Crystal & Space group & Method & Volume [Å³ per atom] \\
\hline
Gd2GeO5 & No. 62 & r²SCAN & 14 \\